DFT results

amorphous HfO$_2$ surface with an OH density of 6.7 nm⁻², reaction HfCl4 → HfCl3* + Cl* at a full inhibitor layer of HCOOH (bound by HCOOH + OH* → CHO2* + H2O; 6.7 per nm²), surface cell area 1.19 nm², p = 10 Pa by transition-state theory on HSE06-D3(BJ)//r2SCAN+rVV10 (remark: not checked against measurements; from a constrained structure, not a true saddle; one patch of a glass that a learned potential made; other bonds change too; with estimated vibrations) → log10[k(250 °C)/s⁻¹] for the adsorbed precursor state reacting -5.4